Calculated properties

We ran RPA@r2SCAN on Zn<sub>3</sub>Ca<sub>2</sub>BaO<sub>3</sub>S<sub>3</sub> (space group R3) and found that its E<sub>mix</sub> (ref. BaZnOS and CaZnOS, both P3m1) is -12.03 meV atom⁻¹.